Calculations on Mg5InGa4 [P4/mmm] with DFT (r2SCAN) yield a stiffness matrix element C11 of 56.2 GPa, a stiffness matrix element C12 of 45.0 GPa, a stiffness matrix element C13 of 51.1 GPa, a stiffness matrix element C33 of 51.8 GPa, a stiffness matrix element C44 of 22.0 GPa and a stiffness matrix element C66 of 25.5 GPa. With DFT (r2SCAN), we obtain for Ca5Ag3 [I4/mcm] a Fermi-level DOS projected onto Ca 3d orbitals (per eV per Ca atom) of 0.56 and a Fermi-level DOS projected onto Ag 4d orbitals (per eV per Ag atom) of 0.029. Calculations on lanthanum oxyfluoride [Pnma] with DFT (r2SCAN) yield a B/G of 2.15, a longitudinal speed of sound of 5.75 km s⁻¹, a shear-wave speed c_s of 3.08 km s⁻¹, an average sound speed v_avg of 3.44 km s⁻¹, a Debye temperature (Θ_D) of 408 K and a minimum lattice thermal conductivity of 1.1 W/(m·K). Calculations on Li2ErYSe4 [P2/m] with DFT (r2SCAN) (remark: 4f levels left out) yield an energy above the convex hull of 0.0 meV/atom and a density ρ of 5.31 g/cm³. Calculations on cesium hexafluoronickelate(IV) [Fm-3m] with r2SCAN+U yield a B/G of 2.59, a longitudinal speed of sound of 2.68 km s⁻¹, a shear-wave speed c_s of 1.35 km s⁻¹, an average sound speed v_avg of 1.52 km s⁻¹, a Debye temperature (Θ_D) of 168 K and a minimum lattice thermal conductivity of 0.41 W/(m·K). Calculations on strontium dialuminate [C2/c] with DFT (r2SCAN) yield a m_e* at 22° from a of 0.42 m0, an effective electron mass in the b direction of 0.45 m0 and an electron effective mass in a direction tilted 22 degrees from the perpendicular to the ab plane of 0.45 m0. Calculations on Ba2CuZn6Ga [R-3m] with DFT (r2SCAN) yield a number of electrons in occupied 5p states per Ba atom of 6.0, a centroid of the occupied Ba 5p PDOS (E_F = 0) of -13.95 eV, a number of electrons in occupied 3d states per Cu atom of 9.8, a centroid of the occupied Cu 3d PDOS (E_F = 0) of -3.45 eV, a number of electrons in occupied 3d states per Zn atom of 10 and a centroid of the occupied Zn 3d PDOS (E_F = 0) of -7.46 eV. Calculations on C13H15Cl4N3O2Sn [P-1] with r2SCAN+rVV10 yield a number of electrons in occupied 5p states per Sn atom of 1.1, a tin 5p band centre (filled states only, valence band top at zero) of -4.20 eV, a number of electrons in occupied 2p states per C atom of 2.7, a carbon 2p band centre (filled states only, valence band top at zero) of -5.39 eV, a number of electrons in occupied 2p states per O atom of 4.7 and an oxygen 2p band centre (filled states only, valence band top at zero) of -3.80 eV.